Relaxed structures from a DFT study of cleavage through a sheet of Ca on Ir sites in the (111) plane of Ir (Fm-3m); 3.91 Ca per nm² or 1 per 4 primitive cells of the plane, neutral cell, cut between atomic planes 2.22 Å apart

They can include metastable forms, forms that only their symmetry keeps from distorting, and reference structures, such as a clean host or a free molecule. Many lattices were held, and may come from another functional. Learned potentials proposed many of the starting structures, and made any amorphous part.

A slab (1 Ca and 27 Ir atoms), relaxed in r2SCAN with the first 4 atoms held:
28
Lattice="5.4355 0 0 2.7177 4.7073 0 0 0 25.8" pbc="T T F"
Ir 1.359 0.784 12.907
Ir 4.077 0.784 12.907
Ir 2.718 3.138 12.907
Ir 5.436 3.138 12.907
Ir 1.359 0.784 6.299
Ir 4.077 0.786 6.299
Ir 2.719 3.137 6.299
Ir 5.434 3.137 6.299
Ir 2.718 1.569 8.459
Ir 5.435 1.569 8.459
Ir 4.077 3.922 8.459
Ir 6.795 3.922 8.465
Ir 0.002 0.001 10.674
Ir 2.716 0.001 10.674
Ir 1.359 2.351 10.674
Ir 4.077 2.353 10.674
Ir 2.718 1.569 15.128
Ir 5.436 1.569 15.128
Ir 4.077 3.923 15.128
Ir 6.795 3.922 15.111
Ir 0.01 0.005 17.341
Ir 2.708 0.005 17.341
Ir 1.359 2.342 17.341
Ir 4.077 2.353 17.384
Ir 4.077 0.797 19.486
Ir 2.73 3.131 19.486
Ir 5.424 3.131 19.486
Ca 1.359 0.784 20.645

A periodic cell of the crystal with a sheet of the guest (CaIr27), relaxed in r2SCAN:
{"group": "R-3m", "cell": {"a": 5.435, "c": 47.055}, "sites": [["Ca", "3a", 0, 0, 0], ["Ir", "6c", 0, 0, 0.1429], ["Ir", "6c", 0, 0, 0.2867], ["Ir", "6c", 0, 0, 0.4303], ["Ir", "9e", 0, 0.5, 0], ["Ir", "18h", 0.0004, 0.5002, 0.4288], ["Ir", "18h", 0.0007, 0.5003, 0.857], ["Ir", "18h", 0.0065, 0.5032, 0.2842]]}
